Simulation summary

HSE06 gives a (10-10) film of CdSe (about 15 Å thick) an ionization potential of 6.22 eV. RPBE gives I incorporated on the Se sublattice in tetragonal bismuth oxyselenide (Bi2O2Se) (No. 139) (1-in-5 replacement) a theoretical widest gap near the Fermi level of 0.703 eV and a theoretical gap between filled and empty levels of 0.000 eV.